Zr<sub>3</sub>AlN<sub>2</sub> (space group P6<sub>3</sub>/mmc, #194), Nb<sub>Zr</sub> center (6-fold site), 1 out of 24 by r²SCAN+SOC -> density of states N(E) averaged over approximately E<sub>F</sub> ± 0.4 eV 0.403 states/eV per atom
Au<sub>3</sub>InGaSn (space group P2<sub>1</sub>/m, #11), neutral Sn<sub>Ga</sub> center, 24-atom supercell by r2SCAN -> mean radial shift ⟨Δr⟩ of the defect's first neighbours (negative if inward) 0.136 Å, maximum host-atom displacement 0.184 Å
Ni<sub>2</sub>AuCuSn<sub>4</sub> (space group P-3m1, #164), (10-10) surface, 10.5 Å slab by r2SCAN -> surface formation energy 1.0 J m-2
Sn3Si4C3 (space group P1), B substituting for C (site 3 of 3), 1 in 9 by r2SCAN -> substitution energy E<sub>sub</sub> -0.7 eV
La<sub>4</sub>RhPd (space group P4/mcc, #124), (101) surface, 9.5 Å slab by WC -> electron work function 2.0 eV
M-yttrium tantalate (space group C2/c, #15), As<sub>O</sub> center (3-fold site), 1 out of 16 by OFR2 -> total spin magnetic moment of the cell 1 Bohr magnetons
TaPdNiTe<sub>3</sub> (space group P2<sub>1</sub>/m, #11) by r²SCAN+D3(BJ) -> cell volume per atom 24 Å^3/atom
CaOCl (space group C2/m, #12), 2D form, 3-layer slab by HISS -> electron effective mass m* 0.77 m₀
HfZr<sub>3</sub>Sb<sub>2</sub>P<sub>2</sub> (space group P3m1, #156) by PBEsol -> frequency of the lowest Γ-point optical mode (negative values denote imaginary frequencies) 89.37 cm^-1
Li5HF4 (space group R-3m) by r²SCAN+D3(BJ)-ATM -> computed largest eigenvalue gap in the neighborhood of the Fermi level 6.012 eV, computed gap between the highest occupied and lowest unoccupied levels 6.012 eV
RuOsTe<sub>4</sub> (space group P2/m, #10), (110) surface, 12.8 Å slab by r²SCAN+SOC (remark: doubtful: it includes the strain energy of another functional's geometry) -> surface formation energy 0.8 J m-2
InGa<sub>5</sub>N<sub>6</sub> (space group C2, #5) by HSE06 -> cell volume per atom 12 Å^3/atom